Calculated properties

α-quartz germanium(IV) oxide (No. 152), -1% uniaxial strain along [0001] by DFT-PBEsol (remark: doubtful) => harmonic mean of the directional hole effective masses 4.686 m_0
Bi₂Sr₃Se₆ (No. 166), +2.4% uniaxial strain along [1-100] by r2SCAN+D3(BJ) => harmonic mean of the directional hole effective masses 0.640 m_0, total energy per atom referenced to zero strain 3.223 meV per atom, σ_uniaxial (tensile > 0) 1.498 GPa
Sn₂PbBaO₆ (No. 38), -0.5% biaxial strain in the (001) plane by DFT-r2SCAN (remark: doubtful) => harmonic mean of the directional hole effective masses 1.267 m_0
NbLu₃O₇ (No. 62) by DFT-r2SCAN => harmonic mean of the directional hole effective masses 1.855 m_0, isotropic shear modulus μ (Hill approximation) 83.38 GPa, VRH-averaged elastic modulus E 210.8 GPa, ν_VRH 0.264, longitudinal wave velocity of the polycrystalline aggregate 5.471 km/s
HgMg₃Se₂Te₂ (No. 38) by DFT-r2SCAN => harmonic mean of the directional hole effective masses 0.325 m_0, median energy of optical excitations 5.386 eV
Ag₆SbPTe₆ (No. 160) by PBEsol+D3(BJ) => harmonic mean of the directional hole effective masses 0.290 m_0
SnTi₂HfS₈ (No. 156) by r2SCAN+D3(BJ) => harmonic mean of the directional hole effective masses 1.023 m_0
SbInO₃ (No. 8) by DFT-r2SCAN (remark: doubtful) => harmonic mean of the directional hole effective masses 1.929 m_0